Computed values

1. AuCsTe [Pmma]: HSE06 + spin-orbit coupling undoped carriers of each sign (900 K) 1.8e+15 per cm³
2. Ge2AsS2 [C2/m]: HSE06 + spin-orbit coupling undoped carriers of each sign (300 K) 2e+21 per cm³, undoped carriers of each sign (600 K) 2e+21 per cm³, undoped carriers of each sign (900 K) 2e+21 per cm³
3. Hf2ZrNiPd3As4 [Pm]: HSE06 + spin-orbit coupling undoped carriers of each sign (300 K) 1.9e+20 per cm³, undoped carriers of each sign (600 K) 2.5e+20 per cm³, undoped carriers of each sign (900 K) 3.4e+20 per cm³
4. Cs$_2$UO$_2$Br$_4$ (cesium uranyl bromide) [P2$_1$/c]: r2SCAN + spin-orbit coupling (remark: The holes are so heavy that they may hop rather than move in bands, which the calculation assumes) undoped carriers of each sign (900 K) 1.7e+16 per cm³
5. 2-manganese tetraphosphide [P$\bar{1}$]: HSE06 + spin-orbit coupling undoped carriers of each sign (900 K) 2.1e+16 per cm³
6. Sn$_2$Sr$_5$P$_6$ [Pbam]: r2SCAN + spin-orbit coupling (remark: The undoped crystal's own electrons and holes change the coefficient by 10 μV/K or more up to 10¹⁸ per cm³ at 600 K and up to 10¹⁹ at 900 K, and the second set's often at heavier doping and lower temperature too. Those values, of which some even have their sign reversed, hang on the gap, and on giving electrons and holes the same relaxation time. r2SCAN usually makes a gap too narrow. HSE06 gives these bands a gap of 1.02 eV) undoped carriers of each sign (600 K) 7.3e+16 per cm³, undoped carriers of each sign (900 K) 1.3e+18 per cm³
7. beta-silver tetraiodomercurate: r2SCAN + spin-orbit coupling undoped carriers of each sign (900 K) 1.2e+16 per cm³
8. HgAg$_2$GeS$_4$ [I$\bar{4}$2m]: HSE06 + spin-orbit coupling undoped carriers of each sign (900 K) 2.6e+16 per cm³
9. hexagonal dysprosium trihydride: HSE undoped carriers of each sign (300 K) 7.4e+16 per cm³, undoped carriers of each sign (600 K) 1.8e+18 per cm³, undoped carriers of each sign (900 K) 6.5e+18 per cm³
10. monoclinic Cu2SiS3 [Cc]: HSE06 + spin-orbit coupling undoped carriers of each sign (900 K) 3.2e+15 per cm³
11. Zn$_2$Ba$_2$Sb$_2$O [P6$_3$/mmc]: HSE06 + spin-orbit coupling undoped carriers of each sign (600 K) 6.5e+15 per cm³, undoped carriers of each sign (900 K) 2.1e+17 per cm³
12. ScAs3S6 [P21/m]: HSE06 + spin-orbit coupling undoped carriers of each sign (600 K) 6.4e+14 per cm³, undoped carriers of each sign (900 K) 6.2e+16 per cm³
13. TaAlS$_4$ [P2/m]: HSE06 + spin-orbit coupling undoped carriers of each sign (300 K) 3.2e+14 per cm³, undoped carriers of each sign (600 K) 2.9e+17 per cm³, undoped carriers of each sign (900 K) 3.9e+18 per cm³
14. BiO$_2$ (bismuth dioxide) [C2/c]: r2SCAN + spin-orbit coupling undoped carriers of each sign (900 K) 2.2e+16 per cm³
15. SrLaAsTe [R3m]: r2SCAN + spin-orbit coupling (remark: The undoped crystal's own electrons and holes change the coefficient by 10 μV/K or more up to 10¹⁸ per cm³ at 900 K, and the second set's often at heavier doping and lower temperature too. Those values hang on the gap, and on giving electrons and holes the same relaxation time. r2SCAN usually makes a gap too narrow. HSE06 gives these bands a gap of 1.12 eV) undoped carriers of each sign (600 K) 4.3e+15 per cm³, undoped carriers of each sign (900 K) 2.1e+17 per cm³
16. V$_3$RhO$_9$ [C2/c]: r2SCAN + spin-orbit coupling (remark: The undoped crystal's own electrons and holes change the coefficient by 10 μV/K or more up to 10¹⁹ per cm³ at 900 K, and the second set's often at heavier doping and lower temperature too. Those values, of which some even have their sign reversed, hang on the gap, and on giving electrons and holes the same relaxation time. r2SCAN usually makes a gap too narrow. HSE06 gives these bands a gap of 2.19 eV) undoped carriers of each sign (600 K) 3.8e+16 per cm³, undoped carriers of each sign (900 K) 1.7e+18 per cm³
17. SiP2Se6 [R3]: r2SCAN + spin-orbit coupling (remark: The undoped crystal's own electrons and holes change the coefficient by 10 μV/K or more up to 10¹⁸ per cm³ at 900 K, and the second set's often at heavier doping and lower temperature too. Those values hang on the gap, and on giving electrons and holes the same relaxation time. r2SCAN usually makes a gap too narrow. HSE06 gives these bands a gap of 1.72 eV) undoped carriers of each sign (900 K) 6.5e+16 per cm³
18. SiAs$_4$Te$_7$ [P$\bar{3}$m1]: HSE06 + spin-orbit coupling undoped carriers of each sign (300 K) 4.4e+17 per cm³, undoped carriers of each sign (600 K) 1.1e+19 per cm³, undoped carriers of each sign (900 K) 4.7e+19 per cm³
19. AlHg$_2$AgTe$_4$ [I$\bar{4}$2m]: HSE06 + spin-orbit coupling undoped carriers of each sign (600 K) 7.5e+15 per cm³, undoped carriers of each sign (900 K) 1.7e+17 per cm³
20. AlPt$_2$Hf$_2$Sb [I$\bar{4}$2d]: r2SCAN + spin-orbit coupling (remark: The undoped crystal's own electrons and holes change the coefficient by 10 μV/K or more up to 10¹⁸ per cm³ at 900 K, and the second set's often at heavier doping and lower temperature too. Those values hang on the gap, and on giving electrons and holes the same relaxation time. HSE06 gives these bands a gap of 1.24 eV) undoped carriers of each sign (600 K) 6.7e+15 per cm³, undoped carriers of each sign (900 K) 4.2e+17 per cm³
21. Cu2SiSe3 [Cmc21]: HSE06 + spin-orbit coupling undoped carriers of each sign (900 K) 3.5e+15 per cm³
22. ordered Mg$_{0.2}$Hg$_{0.4}$Cd$_{0.4}$Se [I$\bar{4}$m2]: HSE06 + spin-orbit coupling undoped carriers of each sign (600 K) 3.1e+15 per cm³, undoped carriers of each sign (900 K) 1.1e+17 per cm³
23. CsAuNH$_3$ [C2/c]: r2SCAN + spin-orbit coupling (remark: The undoped crystal's own electrons and holes change the coefficient by 10 μV/K or more up to 10¹⁸ per cm³ at 900 K, and the second set's often at heavier doping and lower temperature too. Those values hang on the gap, and on giving electrons and holes the same relaxation time. r2SCAN usually makes a gap too narrow. HSE06 gives these bands a gap of 1.08 eV) undoped carriers of each sign (600 K) 4.6e+15 per cm³, undoped carriers of each sign (900 K) 2.5e+17 per cm³
24. ordered Mg$_{0.5}$Cd$_{0.5}$SiP$_2$ [I$\bar{4}$]: r2SCAN + spin-orbit coupling undoped carriers of each sign (900 K) 2e+15 per cm³
25. BiAgOS [P4/nmm]: HSE06 + spin-orbit coupling undoped carriers of each sign (600 K) 1e+15 per cm³, undoped carriers of each sign (900 K) 8.1e+16 per cm³
26. Y$_4$Te$_3$S$_4$ [C2/m]: r2SCAN + spin-orbit coupling undoped carriers of each sign (900 K) 1.6e+16 per cm³
27. ThSiSe [I4/mmm]: r2SCAN + spin-orbit coupling (remark: The undoped crystal's own electrons and holes change the coefficient by 10 μV/K or more up to 10²⁰ per cm³ at 300 K, up to 10²¹ at 600 K and up to 10²¹ at 900 K, and the second set's often at heavier doping and lower temperature too. Those values hang on the overlap, and on giving electrons and holes the same relaxation time. r2SCAN can close a real gap. HSE06 gives these bands no gap) undoped carriers of each sign (300 K) 2.2e+20 per cm³, undoped carriers of each sign (600 K) 3e+20 per cm³, undoped carriers of each sign (900 K) 4.2e+20 per cm³
28. CdTl$_2$GeTe$_4$ [I$\bar{4}$2m]: r2SCAN + spin-orbit coupling (remark: The undoped crystal's own electrons and holes change the coefficient by 10 μV/K or more up to 10¹⁹ per cm³ at 600 K and up to 10¹⁹ at 900 K, and the second set's often at heavier doping and lower temperature too. Those values, of which some even have their sign reversed, hang on the gap, and on giving electrons and holes the same relaxation time. r2SCAN usually makes a gap too narrow. HSE06 gives these bands a gap of 0.59 eV) undoped carriers of each sign (300 K) 5.7e+15 per cm³, undoped carriers of each sign (600 K) 9.8e+17 per cm³, undoped carriers of each sign (900 K) 7.8e+18 per cm³
29. SnSr$_3$Se$_4$ [P4/mmm]: HSE06 + spin-orbit coupling undoped carriers of each sign (600 K) 3.1e+15 per cm³, undoped carriers of each sign (900 K) 1.2e+17 per cm³
30. MgIn$_2$Se$_4$ (magnesium indium selenide) [R$\bar{3}$m]: r2SCAN + spin-orbit coupling (remark: The undoped crystal's own electrons and holes change the coefficient by 10 μV/K or more up to 10¹⁹ per cm³ at 900 K, and the second set's often at heavier doping and lower temperature too. Those values, of which some even have their sign reversed, hang on the gap, and on giving electrons and holes the same relaxation time. r2SCAN usually makes a gap too narrow. HSE06 gives these bands a gap of 1.17 eV) undoped carriers of each sign (600 K) 1.8e+16 per cm³, undoped carriers of each sign (900 K) 4.2e+17 per cm³
31. ordered ZnSnSb$_{1.5}$P$_{0.5}$ [C2]: HSE06 + spin-orbit coupling undoped carriers of each sign (300 K) 7e+13 per cm³, undoped carriers of each sign (600 K) 5.9e+16 per cm³, undoped carriers of each sign (900 K) 8.5e+17 per cm³
32. ZrSiSe (zirconium silicon selenide) [P4/nmm]: HSE06 + spin-orbit coupling undoped carriers of each sign (300 K) 9.8e+19 per cm³, undoped carriers of each sign (600 K) 1.7e+20 per cm³, undoped carriers of each sign (900 K) 2.8e+20 per cm³